When aqueous [Hf(C6H4O2)(OH)4]²⁻ (octahedral, singlet, ligand bound by 2 phenolic O; ligand, in any protonation state: catecholate) is calculated with B3LYP-D4/C-PCM with 12 explicit outer waters, the mean bond length from Hf to the ligand's phenolic O is 2.168 Å, the average Hf–O(hydroxide) bond length is 2.098 Å, the number of H-bonds donated to outer-shell waters is 3 and the number of solute–outer water hydrogen bonds with the solute as acceptor is 12.